Simulation summary

Calculations on the etch step (*Si)2(*SiCl)SiCl + HCl(g) → (*Si)2SiCl2 + *SiHCl (HCl breaking the Si-Si dimer bond; biaxially strained by +2%) on dimerized Si(100)-(2×1) with one terminal Si-Cl bond per dimer atom (A_cell = 1.23 nm²) with r²SCAN+rVV10 yield a Si-Cl distance at the transition state (a bond that the reaction forms) of 3.11 Å, a Si-H distance at the transition state (a bond that the reaction forms) of 1.77 Å, a scissile Cl–H bond length in the transition structure of 1.79 angstrom, a TS bond distance of the Si–Si bond cleaved in the reaction of 2.97 angstrom and a transition-state imaginary frequency ν‡ (lower limit) of 746 cm^-1.
Calculations on a C atom (bonded to 2 C and S) of intact adsorbed PhSH on OH-terminated amorphous HfO₂ (6.7 OH nm⁻²) (surface concentration Γ = 0.84 nm⁻²) with r²SCAN ΔSCF on r²SCAN+rVV10 geometries (remark: its lab check passed, but had no case like this; one small patch, and a learned potential made the glass) yield a BE(C 1s) relative to E_vac of the surface prior to adsorption (single-line experimental calibration) of 290.49 eV.
With HSE06 on r²SCAN geometries, we obtain for a Zn atom (bonded to 4 O at 1.92 to 2.08 Å) in amorphous InGaZnO₄ (a-InGaZnO₄) (pristine, quenched model 7) (remark: such values missed their lab check; a learned potential made the glass) a ⁶⁷Zn quadrupolar coupling constant C_Q of 17.9 MHz.
Calculations on interstitial C in Ni [Fm-3m] (ferromagnetic, most stable site, C next to 6 Ni) with RPBE (remark: rough, from a coarse k-mesh) yield a relaxation volume of 7.4 Å^3.
Calculations on the point defect Cl_C in 3C-silicon carbide (3C polytype, charge +2, spin 1/2, about Td symmetry, nucleus: C with 4 Si at 1.86 to 1.89 Å, 4.49 Å from the atom with the most spin, mean of 12 alike) with HSE06 (remark: the cell is far too small for this state) yield an A_iso(¹³C) of 16.3 MHz, a dipolar ¹³C hyperfine coupling constant T (A∥ = a_iso + 2T) of 0.04 MHz, a Voronoi spin population of the atom of 0.003 electrons and a s-orbital spin population in the atom's PAW sphere of 0.002 electrons.
Calculations on vacancy-assisted diffusion of substitutional Al on Co sites in CaF2-type cobalt disilicide (path: the lowest for long-range travel) with PBEsol (remark: a rival form or path lies close; not checked against measurements) yield a migration volume ΔVm = ∂Em/∂P of 4.3 Å^3, a minimum ∂Em/∂ε_biax over orientations, (001) plane, tensile strain positive of -119 meV/%, a highest slope of migration energy vs. tensile biaxial strain in the (001) plane among hop orientations of 29 meV/%, a smallest signed change in migration barrier per unit tensile strain over all orientations, uniaxial stress along [100] of -56 meV/% and a (∂Em/∂ε)_max over orientations, uniaxial stress along [100], tension positive of 35 meV/%.
With transition-state theory on r²SCAN+rVV10, we obtain for the reaction O-H* + SiH3(NiPr2) → O-SiH2(NiPr2)* + H2 (SiH3(NiPr2) = (diisopropylamino)silane) on methylated amorphous SiO₂ with 2.8 Si-CH₃/nm² and 1.4 OH/nm² (model of SiOCH) (cell footprint 1.45 nm², gas pressure set to 10 Pa) (remark: this method missed its lab check on sticking probabilities; one patch of a glass that a learned potential made; the slab may have a lower form; with estimated vibrations) a log10 of the net rate per site in s⁻¹ at 150 °C, for this reaction in the absence of competing ones of -12.9, a log10 of the net rate per site in s⁻¹ at 250 °C, for this reaction in the absence of competing ones of -11.0, a log10 of the net rate per site in s⁻¹ at 350 °C, for this reaction in the absence of competing ones of -9.7 and a log10 of the net rate per site in s⁻¹ at 450 °C, for this reaction in the absence of competing ones of -8.7.
Calculations on the reaction cyclo[C(CF3)CHC(CF3)OSiHO]* → SiHOC(CF3)(CHC(CF3)(O))* on Ir(211) with rev-vdW-DF2 yield a stretched O-Si bond length in the TS geometry (bond breaking) of 2.21 angstrom, an imaginary frequency of the transition state (magnitude, rigid slab) of 74 cm^-1, a net QTAIM charge on the adsorbate in the transition state of 0.13 e and a zero-point vibrational energy correction to the forward reaction barrier of -0.03 eV.
With optB88-vdW//rev-vdW-DF2, we obtain for the reaction H2* + O* → OH* + H* on Ru(0001) (remark: not checked against measurements) a reaction energy at infinite separation of the adsorbed species of 0.03 eV.
With transition-state theory on rev-vdW-DF2//r²SCAN+rVV10, we obtain for the reaction MoO2(acac)2 → C10H13MoO6* + H* (by C-H scission; MoO2(acac)2 = bis(acetylacetonato)dioxomolybdenum) at a full inhibitor layer of (dimethylamino)trimethylsilane (bound by SiMe3(NMe2) → SiC5H14N* + ½ H2; 2.0 per nm²) on bare molybdenum(110) (cell footprint 1.54 nm², gas pressure set to 10 Pa) (remark: not checked against measurements; a higher saddle may lie on the way; an unconfirmed saddle; the inhibitors move aside, over an unknown barrier; with estimated vibrations) an Arrhenius Ea of the reaction from the adsorbed state at 250 °C of 0.28 eV, a log10 of the rate constant from the adsorbed state in s⁻¹ at 250 °C of 10.4, a log10 of the reverse rate constant in s⁻¹ at 250 °C of -6.1 and a log10 of the reactive uptake coefficient at 250 °C of 0.0.
Calculations on Al lattice sites left vacant at random in Pd₂Al₃ [P-3m1] (defect-to-lattice-site ratio 6.0:100, corresponding to 10% of the aluminum positions) with r²SCAN on PBEsol geometries yield a density of states at the Fermi level of 0.29 states/(eV atom).
With optB88-vdW//rev-vdW-DF2, we obtain for CH₃CHNHCH₃ on Rh(111) (remark: the same calculation in rev-vdW-DF2 missed its lab check) a formation energy E_f with respect to gaseous CH₄, NH₃ and H₂ of 1.27 eV.
Calculations on vacancy-mediated migration of Cu in tantalum nitride [P-6m2] (on the Ta sublattice, in a pair with one Ta vacancy) with r2SCAN yield a copper Bader net charge in the minimum-energy state of 0.52 e, a magnetic moment of Cu in the lowest-energy state of 0.0 Bohr magnetons, a ΔV_rel (ground state) of -6.0 Å^3, a nearest copper-nitrogen separation in the lowest-energy state of 2.28 angstrom and a nearest copper-tantalum separation in the lowest-energy state of 2.77 angstrom.
With LAK on r²SCAN geometries, we obtain for an O atom (bonded to 4 In; 2.87 Å from the defect) at interstitial H (charge -1; as H on metal; nearest metals In at 1.8 Å, In at 2.0 Å, In at 2.8 Å, In at 3.2 Å and In at 3.3 Å) in amorphous In2O3 (remark: such values missed their lab check; a learned potential made the glass; usually not the lowest form at this charge) a nuclear quadrupole coupling constant C_Q of ¹⁷O of -1.84 MHz.
With r²SCAN+rVV10, we obtain for tetragonal P42/nmc Hf₀.₅Zr₀.₅O₂ with Co substituting 9.38% of the cation sites and charge-compensating vacancies on 4.69% of the O sites (zero stress, one Zr₁₅Hf₁₄Co₃O₆₁ special quasirandom structure (SQS)) an effective coordination number of Co of 4.9, a mean Co bond length of 2.077 angstrom, an effective coordination number of Hf of 6.7, a mean Hf bond length of 2.130 angstrom, an effective coordination number of Zr of 6.7 and a mean Zr bond length of 2.150 angstrom.
Calculations on wurtzite Al₀.₇₅Sc₀.₂₅N containing 8.33 at.% yttrium relative to total cations (zero stress, one Al₃₂Sc₁₂Y₄N₄₈ special quasirandom structure (SQS)) with r²SCAN+rVV10 yield a density of 3.579 g/cm³, an effective frequency of polar phonons polarised perpendicular to c of 593 cm^-1 and an ω_eff,∥ of the polar phonons (∥ c) of 476 cm^-1.
With r²SCAN+rVV10, we obtain for a metal–ferroelectric–metal stack (P4mm BaTiO₃ (001) film, TiC (001) electrodes, short-circuited) (16 cation planes thick, ending in TiO2 below and BaO above, rock-salt TiC strained to fit the film, abrupt single-domain model, polarized away from the top interface, planes counted from the interface that the polarization points away from) (remark: not checked against measurements; the electrode is strained by up to 8.2%) a N(EF) in cation plane 7 of 0.0013 per eV per cation, a N(EF) in cation plane 8 of 0.092 per eV per cation, a N(EF) in cation plane 9 of 0.0013 per eV per cation, a N(EF) in cation plane 10 of 0.12 per eV per cation, a N(EF) in cation plane 11 of 0.0018 per eV per cation and a N(EF) in cation plane 12 of 0.17 per eV per cation.
With r²SCAN+rVV10, we obtain for a (210)-cut slab of B1-MgO (Fm-3m) with 19 cationic layers and vacuum on both sides (uncovered surfaces) (remark: this method missed its lab check) an interlayer relaxation between cation layers 1 and 2 relative to the bulk (numbered from the surface, averaged over both faces) of 2.1 %, an interlayer relaxation between cation layers 2 and 3 relative to the bulk (numbered from the surface, averaged over both faces) of -21.9 %, an interlayer relaxation between cation layers 3 and 4 relative to the bulk (numbered from the surface, averaged over both faces) of 15.8 %, an interlayer relaxation between cation layers 4 and 5 relative to the bulk (numbered from the surface, averaged over both faces) of -2.9 %, an interlayer relaxation between cation layers 5 and 6 relative to the bulk (numbered from the surface, averaged over both faces) of -0.7 % and an interlayer relaxation between cation layers 6 and 7 relative to the bulk (numbered from the surface, averaged over both faces) of 0.7 %.
With r2SCAN, we obtain for an O atom (bonded to 2 In and 2 Zn; to 3 In and 1 Zn without the defect; 2.13 Å from the defect) at an O vacancy holding one H (charge +1; as H on metal; the missing O was bonded to 2 In and 2 Zn; nearest metals Zn at 1.8 Å, In at 2.1 Å, In at 2.5 Å, Zn at 2.6 Å and In at 3.1 Å) in non-crystalline In–Ga–Zn oxide with [In]:[Ga]:[Zn] = 3:1:2 (remark: such values missed their lab check; a learned potential made the glass; the sign means little, as η is near 1) a nuclear quadrupole coupling constant C_Q of ¹⁷O of -2.46 MHz and a quadrupolar asymmetry parameter ηQ of 0.90.
Calculations on the reaction RuCpEt(CO)2 → C9H9O2Ru* + H* (by C-H scission; RuCpEt(CO)2 = dicarbonyl(cyclopentadienyl)(ethyl)ruthenium) on bare TiSi₂(001) in the C54 phase (cell footprint 1.57 nm², gas pressure set to 10 Pa) with transition-state theory on r²SCAN+rVV10 (remark: this method missed its lab check on sticking probabilities; includes a rearrangement of the surface; the adsorbed molecule has a nearly broken bond; the slab has a lower form; with estimated vibrations) yield an Arrhenius Ea of the reaction from the adsorbed state at 250 °C of 0.79 eV, a log10 of the forward prefactor in s⁻¹ at 250 °C, with the adsorbed state as the initial state of 12.7 and a log10 of the rate constant from the adsorbed state in s⁻¹ at 250 °C of 5.1.
Calculations on the electron-attachment-induced cleavage of vapor-phase SiF(NH₂) into neutral Si(NH₂) and the atomic fluorine anion with CCSD(T)//ωB97X-D3(BJ) (remark: not checked against measurements) yield a thermodynamic threshold energy at 0 K of 2.99 eV.
With r2SCAN, we obtain for V_O defect in the interface region of a-Al₂O₃ on a-SiO₂ (site in the amorphous SiO₂ film, 4.7 Å off interface 1, CN = 2 (Si)) (remark: one site in one model; a lower state of another sort isn't counted; the same calculation in HSE06 missed its lab check) a defect effective U parameter centered on charge state +1 of -2.58 eV.
With B2GP-PLYP-D3(BJ)//ωB97X-D3(BJ), we obtain for the gas-phase dissociation TiCl2(OEt) → TiCl(OEt) + Cl (remark: not checked against measurements) a bond dissociation energy D_0 of 4.73 eV.
With r2SCAN, we obtain for wurtzite GaN with titanium substituted on 18.8% of cation sites and a compensating cation-vacancy concentration of 6.25% of cation sites (zero stress, one Ga₃₆Ti₉N₄₈ special quasirandom structure (SQS)) (remark: not checked against measurements) an open-circuit longitudinal sound velocity along the c axis of 7.51 km s⁻¹.
With rev-vdW-DF2//r²SCAN+rVV10, we obtain for the reaction O-H* + butanal → O-(butanal·H)* on amorphous TiO₂ surface with an OH density of 4.1 nm⁻² (in-plane cell area 1.46 nm²) (remark: r2SCAN+rVV10 missed its lab check on barriers; one patch of a glass that a learned potential made) a ΔE‡ (from the adsorbed state) of 0.59 eV and a ΔE‡ relative to the separated reactants of -0.45 eV.
With r²SCAN+rVV10, we obtain for the reaction Si-O + HBr → Si-Br + H-O of one molecule with one Si-O bond in porous organosilicate glass (SiCOH) with two methyl groups to three Si (modelled as Si27C18O45H54) (at one 1.62 Å bond picked as typical, with the attacked Si bonded to 4 O, and the leaving O to 2 Si at an angle of 141° to the bond, at the transition state) (remark: the glass is a bond-switching model) a Si–O distance (attacked atom to leaving atom) of 2.21 angstrom, a distance of the molecule's bromine atom from the attacked silicon atom of 2.41 angstrom, a Br–H distance (Br from the molecule, H the transferred atom) of 2.16 angstrom and an interatomic distance between the departing O and the migrating H of 0.98 angstrom.
Calculations on trichloro(cyclopentadienyl)hafnium adsorbed on a full inhibitor layer of aniline (bound by aniline → C6H6N* + ½ H2; 2.0 per nm²) on bare W(110) (1.48 nm² cell, gas at 10 Pa) with transition-state theory on optB88-vdW//r²SCAN+rVV10 (remark: not checked against measurements; the adsorbed precursor has a lower state, perhaps behind a barrier; with estimated vibrations) yield a common logarithm of the fraction of sites occupied by the intact molecule at equilibrium at 250 °C, disregarding reactions of -7.4.
Calculations on the reaction H* + H* → H2(g) (recombinative desorption) at the two atoms of one dimer (Si-H and Si-H) on otherwise clean 2×1 surface of fully strained Si₀.₅Ge₀.₅(001) on Si, in-plane strain −2.0% (in-plane supercell area 2.36 nm²) with transition-state theory on HSE06-D3(BJ)//r²SCAN+rVV10 (remark: r2SCAN+rVV10 missed its lab check on barriers; one random arrangement of the alloy) yield a log₁₀ of the first-order rate constant for barrier crossing at 400 °C, in s⁻¹ of -4.1, a log₁₀ of the first-order rate constant for barrier crossing at 600 °C, in s⁻¹ of -0.1, a log₁₀ of the first-order rate constant for barrier crossing at 800 °C, in s⁻¹ of 2.5 and a log₁₀ of the first-order rate constant for barrier crossing at 1000 °C, in s⁻¹ of 4.2.
Calculations on the point defect V_N in beta-silicon nitride (charge q = +3, host site N (CN 3, d(N–Si) = 1.73 Å)) with r2SCAN (remark: such values missed their lab check; the frozen core may make Si's shifts 10 to 20% too large) yield a Si 2p core-electron binding energy shift ΔCEBE referenced to defect-free bulk (initial-state model, mean of 3 atoms at a distance of 2.4 Å from the defect centre) of 2.22 eV and a Si 2p core-electron binding energy shift ΔCEBE referenced to defect-free bulk (initial-state model, mean of 2 atoms at a distance of 3.4 Å from the defect centre) of 1.44 eV.
With HSE06, we obtain for a nearest-neighbor Hᵢ–V_Al pair in aluminum nitride (most stable configuration of each charge state) (remark: the spin is unsure; not checked against measurements) a defect level E(0/-1) − Ev, hydrostatic strain with ΔV/V₀ = -1.5% of 1.859 eV, a defect level E(0/-1) − Ev, hydrostatic strain with ΔV/V₀ = +1.5% of 1.884 eV, an ε(0/-1) − E_VBM at -2% biaxial (001) strain of 2.104 eV, an ε(0/-1) − E_VBM at +2% biaxial (001) strain of 1.635 eV, a CTL (0/-1) from the valence band edge at -1% strain, [100] uniaxial loading, most favourable orientation of 1.923 eV and a CTL (0/-1) from the valence band edge at +1% strain, [100] uniaxial loading, most favourable orientation of 1.823 eV.
Calculations on anatase-type TiO₂ containing 2 oxygen vacancies and 4 Ti-site Al for every 16 formula units (minimum-energy configuration among those examined, no residual stress, sp. gr. P-1, anatase parent-cell axes (a ≤ b)) with LDA (remark: the same calculation in r2SCAN+rVV10 missed its lab check; a lower form of the anatase cell exists) yield an a-axis soft-mode frequency of 301 cm^-1, an ω_soft (E ∥ b) of 325 cm^-1, a soft-mode frequency ωs in the c direction of 325 cm^-1, a fractional soft-mode contribution to ε_ion along a of 0.10, a fraction of the b-axis ionic permittivity due to the soft mode of 0.17 and a ratio of the soft-mode dielectric strength to the ionic permittivity along c of 0.12.
Calculations on the reaction Hf-O + H2O → Hf-OH + H-O of one molecule with one Hf-O bond in non-crystalline HfSiO₄ (TS, one site selected for low ETS: d(Hf–O) = 2.1 Å, CN(attacked Hf) = 5 O, CN(leaving O) = 3 Hf, angles to the bond 97° and 108°) with r²SCAN+rVV10 (remark: a learned potential made the glass; the attacked bond doesn't fully break) yield an imaginary-mode wavenumber with the rest of the host held rigid of 416 cm^-1, a Hf–O distance (attacked atom to leaving atom) of 2.62 angstrom, a distance of the molecule's oxygen atom from the attacked hafnium atom of 2.05 angstrom, an O–H distance (O from the molecule, H the transferred atom) of 1.23 angstrom and an interatomic distance between the departing O and the migrating H of 1.17 angstrom.